Simulation summary

1. low-density amorphous InGaZnO4 (5.53 g/cm³), O atom (bonded to 4 Zn; to 5 Zn without the defect; 2.78 Å from the defect) at interstitial H (charge -1; as a hydroxyl; nearest metals Ga at 2.4 Å, Zn at 2.5 Å, Ga at 2.7 Å, In at 2.9 Å and Zn at 3.0 Å): r2SCAN meta-GGA (remark: not checked against measurements; a learned potential made the glass; metals trap two of the electrons, and in HSE06 such forms are almost never as stable as charge +1; includes a lasting rearrangement of the glass; without the cell's charged background, about 0.2 eV higher per unit of positive charge; with the core hole its sign may differ) initial-state O 1s binding-energy shift (relative to its element's mean in the defect-free film) -0.43 eV, initial-state O 1s binding-energy shift (relative to the same atom without the defect) -0.81 eV